Sr3SiO5 (P4/ncc), Ag substituting for Sr (6-fold site), 1 in 12
functional: r2SCAN-L
remark: doubtful: it includes the strain energy of another functional's geometry
substitutional energy: 6.2 eV

tetragonal La5AgZn4 (P4/mmm), (110) surface, 7.9 Å slab
functional: HSE06 hybrid DFT
remark: doubtful: the cells may differ in a second way, such as a distortion that only some of them made, so their differences needn't come from the stated change
E_vac − E_F: 3.1 eV

tetragonal LaTiAlGe2 (I-4m2), Mo replacing Ti (Mo_Ti), site fraction 1/5
functional: r2SCAN meta-GGA
electronic DOS in a window of about ±0.4 eV centered on the Fermi energy: 0.688 states/eV per atom

rhombohedral CaGe2P2 (R-3m), Sb replacing Ge (Sb_Ge), site fraction 1/14
functional: HSEsol
electronic DOS in a window of about ±0.4 eV centered on the Fermi energy: 0.154 states/eV per atom

AlGeTe3, neutral Te vacancy (V_Te) in a sheet, supercell of 40 atoms
functional: HSE06 hybrid DFT
theoretical widest band gap in the vicinity of the Fermi level: 1.801 eV
theoretical energy gap between occupied and unoccupied states: 1.801 eV

monoclinic YScMn2CSi2 (Cm), (010) surface, 7.4 Å slab
functional: optB88-vdW
remark: doubtful: it includes the strain energy of another functional's geometry
γ_surf: 2.3 J m-2

orthorhombic La7Ir2Te2 (Imm2)
functional: HSE06 hybrid DFT
electronic DOS in a window of about ±0.4 eV centered on the Fermi energy: 0.757 states/eV per atom

monoclinic Zn2Si2P3Sb (C2)
functional: r2SCAN+rVV10
theoretical E_gap: 1.1 eV

tetragonal HfNi2Si2 (I4/mmm), Bi replacing Ni (Bi_Ni), 25% Bi doping
functional: vdW-DF3-opt2
electronic DOS in a window of about ±0.4 eV centered on the Fermi energy: 0.457 states/eV per atom

cubic NbMo3 (Fm-3m), (110) surface, 4.5 Å slab
functional: HSE06 hybrid DFT
E_vac − E_F: 4.3 eV

cubic Cs2RuCl6 (Fm-3m), (110) surface, 7.2 Å slab
functional: AM05
net magnetization: 0.2 μB per atom

trigonal HgZn2SeTe2 (P3m1), neutral antisite Hg on the Zn sublattice (Hg_Zn) (site 4 of 4), pure-element reservoirs, 36-atom supercell
functional: optPBE-vdW
remark: doubtful: it includes the strain energy of another functional's geometry
E_form: 1.1 eV

tetragonal Hf3Ge2 (P4/mbm), Re replacing Ge (Re_Ge), site fraction 1/12
functional: rev-vdW-DF2
remark: doubtful: it includes the strain energy of another functional's geometry
substitutional energy: 1.8 eV

orthorhombic Zn8S3O2SeTe2 (Pmm2)
functional: HSE06 hybrid DFT
theoretical E_gap: 0.0 eV

orthorhombic Ba2PdZn4Ge3 (C222), Al replacing Zn (Al_Zn) (site 3 of 3), site fraction 1/12
functional: GGA-PBEsol
remark: doubtful
substitutional energy: -0.3 eV

Fe2Pt5Pd5 (C2/m), Zn substituting for Pd (next to 2 Fe, 4 Pd and 6 Pt), 1 in 15
functional: GGA-PBEsol
lattice parameter a: 11.55 Å
b-axis lattice constant: 3.842 Å
c-axis lattice parameter: 8.633 Å
average bond length at the dopant site (12 nearest neighbors): 2.717 Å
volumetric strain based on volume per atom: -0.227 %